Simulation summary

Q: What does DFT-PBE give for Rb4TiPtBr12 (P-3m1)?
A: The V/N is 36.7 Å^3/atom.